Crystal, Space group, System, Method, Remark, Result
Cu, Fm-3m, "cleavage through a sheet of Si on Cu sites in the (100) plane, 3.92 Si per nm² or 1 per 4 primitive cells of the plane, neutral cell, cut between atomic planes 1.79 Å apart", DFT-r2SCAN, -, unrelaxed separation energy at an opening displacement of 0.25 Å 0.279 J m⁻²; unrelaxed separation energy at an opening displacement of 0.45 Å 0.694 J m⁻²; unrelaxed separation energy at an opening displacement of 0.55 Å 0.921 J m⁻²; unrelaxed separation energy at an opening displacement of 0.65 Å 1.149 J m⁻²; unrelaxed separation energy at an opening displacement of 0.9 Å 1.675 J m⁻²; unrelaxed separation energy at an opening displacement of 1.4 Å 2.447 J m⁻²
SiH3CH3* dissociation to SiH2CH3* and H* on NiSi(010) with mixed Ni/Si termination (indexed with b < a < c), -, -, harmonic transition-state theory on rev-vdW-DF2, "this method missed its lab check on barriers; a bond is so stretched that an adsorbate may be little more than its pieces; the barrier may be too low, as DFT didn't follow the whole path", "300 °C reverse rate constant per site at unit coverages, log10(k/s⁻¹) 5.9"
gas-phase dipolar dissociation e⁻ + Cr(CO)4(NH3) → Cr(CO)4⁻ + NH3⁺ + e⁻, -, -, B2GP-PLYP-D3(BJ)//ωB97X-D3(BJ), not checked against measurements; spin-contaminated, 0 K thermochemical threshold energy 9.90 eV
"Si dangling bond with C, C, N back bonds plus an extra O, near the interface of nitrided SiO2 and 4H-SiC(11-20)", -, 0.7 Å into the 4H-SiC from interface 2, HISS, one site in one model; one charge is only metastable; a lower structure may be missing; the passivant also bonds to other atoms; the same calculation in HSE06 missed its lab check, "Et − Ev (+1/0), 4H-SiC -0.51 eV"
germanium in place of an titanium atom in amorphous TiSi, -, mean over sites, DFT-r2SCAN, not checked against measurements; a learned potential made the glass, substitutional formation energy referenced to bulk Ge and bulk Ti 1.67 eV
the gas-phase protolysis ReCl5 + CH3CH(CH3)OH → Re(CH3CH(CH3)O)Cl4 + HCl, -, -, transition-state theory with Eckart tunneling on r2SCAN-D4//ωB97X-D3(BJ), the same calculation in ωB97M-V missed its lab check on rates; strong spin-orbit coupling is left out, base-10 logarithm of the limiting high-pressure rate constant k∞ in cm³ molecule⁻¹ s⁻¹ at 100 °C -12.3; base-10 logarithm of the limiting high-pressure rate constant k∞ in cm³ molecule⁻¹ s⁻¹ at 200 °C -12.9; base-10 logarithm of the limiting high-pressure rate constant k∞ in cm³ molecule⁻¹ s⁻¹ at 300 °C -13.3; base-10 logarithm of the limiting high-pressure rate constant k∞ in cm³ molecule⁻¹ s⁻¹ at 400 °C -13.5
amorphous phase of In-Ga-Zn-O with 1:4:1 cation stoichiometry, -, "Ga atom (bonded to 4 O; 3.33 Å from the defect) at an O vacancy holding one H (charge +1; as H on metal; the missing O was bonded to 1 In, 2 Ga and 1 Zn; nearest metals Ga at 1.8 Å, Zn at 2.1 Å, Ga at 2.3 Å, In at 2.4 Å and Ga at 3.5 Å)", HSE06 on r2SCAN geometries, such values missed their lab check; a learned potential made the glass, ⁷¹Ga NMR quadrupolar coupling parameter C_Q 14.8 MHz
amorphous GeSe, -, "reaction Ge-Se + H2 → Ge-H + H-Se of one molecule with one Ge-Se bond, at one 2.53 Å bond picked for a low transition state, with the attacked Ge bonded to 2 Se and 1 Ge, and the leaving Se to 2 Ge at an angle of 99° to the bond", r2SCAN on r2SCAN+rVV10 geometries, the same calculation in r2SCAN+rVV10 missed its lab check on reaction energies; a learned potential made the glass, energy of the product minus that of the free molecule plus the empty glass 0.81 eV
vitreous TeO2, -, "reaction Te-O + HF → Te-F + H-O of one molecule with one Te-O bond, at one 1.91 Å bond picked as typical, with the attacked Te bonded to 3 O, and the leaving O to 2 Te at an angle of 131° to the bond", PBE0-D3(BJ) on r2SCAN+rVV10 geometries, a learned potential made the glass, calculated Γ-point band gap of the cell before the molecule is introduced 4.68 eV
Ge–O bond cleavage in Ge(OH)3-OSiH3 (a cluster model of SiGe oxide) by HF in aqueous solution, -, "1 further explicit water, etchant at 1 mol/L, associative path", ωB97M-V/SMD//B3LYP-D4, this method missed its lab check, "in vacuo electronic energy contribution to the free energy of activation at 25 °C -32.4 kJ mol⁻¹; solvation contribution to the Gibbs free energy of activation (implicit solvent, 25 °C) 26.4 kJ mol⁻¹; zero-point energy contribution to the Gibbs free energy of activation at 25 °C 3.5 kJ mol⁻¹; thermal enthalpy correction to ΔG‡ (excluding ZPE) at 25 °C -2.3 kJ mol⁻¹; entropic component of the activation free energy (−TΔS, 25 °C) 49.7 kJ mol⁻¹"
the reaction OH* → H* + O* on Si-terminated HfSi(210) (axes b < c < a), -, -, RPBE//rev-vdW-DF2, not checked against measurements, ΔE of reaction with adsorbates at infinite separation -0.39 eV
the aqueous cleavage of the Si-O bond of Si(OH)3-OAl(OH)2(H2O) (a cluster model of a silicate of Al) by water (helped by H3PO4), -, "3 further explicit waters, etchant at 1 mol/L, an alternative to the lowest path found, associative path", LC-ωPBE-D3(BJ)/SMD//B3LYP-D4, "this method missed its lab check; the metal has fewer neighbors than in many solids, so may react far more easily than its film; the metal may hold too few waters; forms with a further bridge, which can be much lower, were left out", Gibbs energy of activation at 25 °C taken as the largest increase from the reactants or any preceding minimum 88.9 kJ mol⁻¹
H-terminated Si0.5Ge0.5(100)-(2×1) (one H per dimer atom), -, "band of the rock of CH3 bonded to N (mixed with the rock of CH3 bonded to C; the lower in wavenumber of 2 such; 6 modes per cell) at the reacting site after the step Si-H* + Hf(NEtMe)4 → Si-Hf(NEtMe)3* + HNEtMe, 1.2 nm² cell", r2SCAN+rVV10, not checked against measurements; one random arrangement of the alloy; the product may have lower forms, IR band intensity per simulation cell (electric field along the surface normal) 10 km/mol
MoNF5* + H* → MoNF4* + HF* on the Mo/N-terminated β-Mo2N(001) surface, -, -, harmonic transition-state theory on RPBE//rev-vdW-DF2, "the program warned about an electronic state; the path's real top is probably higher; only an estimate, as no saddle converged", "log10 of the forward rate constant in s⁻¹ at 200 °C, per site at unit coverages -1.1; log10 of the forward rate constant in s⁻¹ at 300 °C, per site at unit coverages 1.4; log10 of the forward rate constant in s⁻¹ at 400 °C, per site at unit coverages 3.1; 300 °C reverse rate constant per site at unit coverages, log10(k/s⁻¹) -2.7"
CH2CHNCH2 surface species on a Ni2Al3(10-11) slab with aluminum termination, -, -, r2SCAN+rVV10//rev-vdW-DF2, the same calculation in rev-vdW-DF2 missed its lab check on binding energies, adsorption free energy in the harmonic approximation at 200 °C and 10 Pa -2.02 eV; adsorption free energy in the harmonic approximation at 300 °C and 10 Pa -1.72 eV; adsorption free energy in the harmonic approximation at 400 °C and 10 Pa -1.43 eV
rocksalt magnesia, -, "N dopant on an O site adjacent to a Li dopant on a Mg site, charge 0, spin 1, about C2v symmetry, nucleus: O with 6 Mg at 2.09 to 2.13 Å, 2.96 Å from the atom with the most spin, mean of 4 alike", DD-PBE0 on HSE06 geometries, "the sign means little, as η is near 1", oxygen-17 quadrupole coupling constant (QCC) -0.49 MHz
m-zirconium dioxide, -, "Sc dopant on a Zr site adjacent to a Nb dopant on a Zr site, charge -1, spin 1/2, about C1 symmetry, nucleus: Zr with 7 O at 2.06 to 2.27 Å, 3.32 Å from the atom with the most spin", DFT-HSE06, hardly checked against measurements for such a metal; the isotropic part lacks core polarization, ⁹¹Zr anisotropic hyperfine coupling constant b (A∥ = a + 2b) -0.39 MHz
the reaction TaF* → Ta* + F* on Al-terminated Al3Ta(110) precovered with 9.3 C per nm², -, 1.4 nm² cell, RPBE//rev-vdW-DF2, "the surface itself rearranges; the layer rearranges into a lower form than its reference; the layer has a lower arrangement that the search missed; the barrier may be too high, as the path starts above the reactants' lowest state; the saddle has no imaginary mode on a rigid slab; counts from the reactant's rearranged layer; the top may be too high, as its layer is in a higher form than the reactant's; the search may have missed a lower arrangement of the layer; may include a further rebuilding of the surface; the barrier may be too low, as DFT didn't follow the whole path", reverse activation energy relative to the separately adsorbed products 2.36 eV
zincblende aluminum arsenide, "F-43m, cubic", "Al-site vacancy adjacent to a Ge dopant on an Al site, in the lowest form on its migration path", DFT-r2SCAN, not checked against measurements, "lowest of the three principal elastic dipole components, charge -2, Fermi level pinned to the VBM (positive = lattice dilation) -5.5 eV; intermediate principal component of the defect elastic dipole in charge state -2, Fermi energy at the valence-band maximum, positive for a defect that expands the host -5.1 eV; highest elastic dipole principal value for the defect with charge -2, Fermi level at the top of the valence band (expansion positive) -4.8 eV"
"gadolinium-doped ZrO2, antipolar orthorhombic phase (Pbca), 12.5% of cation sites doped, 3.12% of oxygen sites vacant as compensation", -, "clamped to the polar phase's (001) plane at 0% biaxial strain, in its own lowest orientation, one quasi-random Zr28Gd4O62 cell", r2SCAN+rVV10, -, effective CN of Gd 6.8; mean bond length at Gd sites 2.324 Å; effective CN of Zr 6.6; mean bond length at Zr sites 2.144 Å; effective CN of O 3.4; mean bond length at O sites 2.157 Å
alpha-quartz germania, -, "O-site vacancy adjacent to a Hf dopant on a Ge site, in its lowest form at each charge", DFT-HSE06, not checked against measurements, "sensitivity of the defect formation energy to biaxial tensile strain in the (001) plane, charge state +2, electron chemical potential at the VBM 30 meV/%; strain derivative of the defect formation energy for uniaxial stress along [100] (tensile strain positive), charge state +2, EF at the VBM, minimum over defect orientations 8 meV/%; upper limit over orientations of the formation energy vs. tensile strain slope, uniaxial stress along [100], charge +2, Fermi energy at the valence band edge 16 meV/%"
α-cristobalite SiO2(101) slab bearing 4.9 single silanols (≡Si-OH) per square nanometer of surface, -, "band of the antisymmetric C-H stretch of CH3 bonded to Si (6 modes per cell) at the reacting site before the step O-SiMe3* + ZnEt2 → O-ZnEt* + SiMe3Et (earlier: SiMe3(NMe2) binds at O-H and loses NMe2 as HNMe2), 1.6 nm² cell", r2SCAN+rVV10, such values missed their lab check in r2SCAN+rVV10, mean harmonic wavenumber weighted by IR intensity 3094 cm⁻¹; anharmonic frequency (Morse estimate) 2968 cm⁻¹; harmonic frequency ω of the deuterated analog (D for H) 2288 cm⁻¹
3C-silicon carbide, -, "vanadium dopant on a C site, charge +3, V relaxed off the site, like an interstitial beside a vacancy", PBEsol (partly with r2SCAN force constants) + T-matrix, not checked against measurements; the defect's scattering is probably a little low; a charged defect's resonance can depend on the cell's size, "minimum resonant phonon-scattering frequency, sharp or broad, from the phase shifts δ(ω) 4.0 THz"
amorphous phase of In-Ga-Zn-O with 1:3:6 cation stoichiometry, -, "11 O atoms (those within 4 Å of the defect) at an O vacancy (charge +2; the missing O was bonded to 1 Ga and 3 Zn; nearest metals Zn at 2.3 Å, Zn at 2.5 Å, Zn at 2.6 Å, Ga at 2.8 Å and Zn at 3.2 Å)", DFT-r2SCAN, "not checked against measurements; a learned potential made the glass; includes a lasting rearrangement of the glass; without the cell's charged background, about 0.2 eV higher per unit of positive charge", site-averaged initial-state O 1s CLBE shift relative to the same sites without the defect 0.21 eV